With DFT-r2SCAN, we obtain for TiTa2C3 [Immm] a modulus of elasticity in shear of 230 GPa and an elastic modulus of 556 GPa. When Y2FeSbO7 (pyrochlore, Fd-3m) is measured, the density is 5.811 g/cm³ (powder, calculated from X-ray cell). Calculations on Y2FeSbO7 [Imma] with DFT-r2SCAN yield a density ρ of 5.80 g cm⁻³, a decomposition energy (negative if stable) of 10 meV atom⁻¹ and an atomisation energy per atom of 5.93 eV/atom. Calculations on Hf3Te2 [I4/mmm] with r²SCAN+rVV10 yield a density ρ of 10.60 g cm⁻³, a decomposition energy (negative if stable) of -31 meV atom⁻¹, an atomisation energy per atom of 5.72 eV/atom and a total density of states (TDOS) at E_F of 0.38 per eV per atom. With DFT-r2SCAN, we obtain for RbBi4Se7 [C2/m] a bulk modulus K of 20 GPa. With DFT-r2SCAN, we obtain for Hf44PtB90 [Cmmm] a magnetic moment per atom of 0.0 μB/atom. Calculations on Co in dilute solid solution in HfNbC [Pmn2_1] with DFT-PBEsol yield a dissolution energy of cobalt of 1.81 eV, a Co solution enthalpy at saturation of 2.37 eV and a Co solute misfit volume ΔV of 7.1 Å3. With r²SCANh, we obtain for Zn32PoO16S15 [I-4] an enthalpy of formation of -1.2 eV/atom. With DFT-PBEsol, we obtain for Ta4N5 [I4/m] (compare: mixture) a GGA-PBEsol bandgap E_g of 0.00 eV.